Calculated properties

| Formula | Space group | Theory | Remark | Result |
|---|---|---|---|---|
| WMoTe₄ | P-6m2 | optB88-vdW | - | volume 26.9 A^3/atom |
| FeCo₂Ni₃ | C2/m | GGA-PBEsol | - | volume 10.5 A^3/atom |
| Cd₂PbSSe₂ | I-4m2 | revPBE+D3(BJ) | - | m_e* 0.24 m₀ |
| Hf₂SnO₆ | Immm | rSCAN | doubtful | hole effective mass (harmonic mean over directions) 1.220 m₀ |